[SevenNet-l3i5 (machine-learned potential)] CaLaCd (space group I4mm) (remark: doubtful: it relaxed to a cell whose proportions differ from the given one's by over 8%): cell volume per atom = 33 A^3/atom
[HSE06] ordered Hg₀.₅Zn₀.₅O (space group R3̄m), -2.4% biaxial strain in the (10-10) plane (remark: doubtful: a label or description may not fit the structure that was computed): a-axis lattice constant = 3.269 Å, lattice parameter c = 17.73 Å, mass per unit volume = 9.460 g/cc, average nearest-neighbor distance ⟨d_NN⟩ = 2.000 Å, minimum first-shell coordination distance d_min of Hg = 1.964 Å, longest Hg bond length in the first coordination shell = 1.964 Å
[evGW@r2SCAN] Li2ZnGeS4 (space group Fmm2): calculated energy gap = 4.5 eV; vs observed: Li2ZnGeS4 (β, monoclinic, Pc): band gap 3.49 eV
[vdW-DF2] CdCoO2 (space group P4/mmm): longitudinal wave speed c_L in a polycrystal = 5.024 km/s, transverse acoustic velocity v_T in polycrystalline form = 2.290 km/s, elastic-constant Debye temperature T_D = 329.3 K
[GGA-PBEsol] SrAg6F8 (space group R-3) (remark: doubtful: it relaxed to a cell whose proportions differ from the given one's by over 8%): calculated E_g^dir = 0.817 eV
[LDA] H16 Na2 O12 S1 (space group P1̄), +2.25% biaxial strain in the (001) plane: m_e* = 0.52 m0
[HSE06] Ga1 Li1 Ni1 Ru1 (space group F4̄3m): DOS near E_F (about ±0.2 eV) = 0.479 states/eV per atom, Fermi-surface average of v_F = 7.034 10⁵ m/s
[GGA-PBEsol] Fe1 Ru3 (space group I4/mmm): net magnetic moment μ = 0.0 μB/atom
[GGA-PBEsol] WRh3 (space group I4/mmm): DOS near E_F (about ±0.2 eV) = 0.693 states/eV per atom, Hill shear modulus = 171.9 GPa, Young's modulus (Voigt–Reuss–Hill average) = 436.9 GPa, structural energy difference relative to the P63/mmc form = 49.03 meV/atom, isotropic Poisson ratio (VRH) = 0.270, longitudinal wave speed c_L in a polycrystal = 6.097 km/s
[HSE06] Mn1 Pb3 S2 Te2 (space group R3̄m): calculated energy gap = 0.7 eV
[PET-MAD-S 1.6 (machine-learned potential)] Hg3 Pb2 S4 Se1 (space group R3m): cell volume per atom = 30 A^3/atom
[SevenNet-0 (machine-learned potential)] Al4 Ge1 S10 Zr1 (space group Amm2): Hill shear modulus = 18.68 GPa, Young's modulus (Voigt–Reuss–Hill average) = 51.55 GPa, isotropic Poisson ratio (VRH) = 0.380, longitudinal wave speed c_L in a polycrystal = 5.770 km/s, transverse acoustic velocity v_T in polycrystalline form = 2.543 km/s, elastic-constant Debye temperature T_D = 308.4 K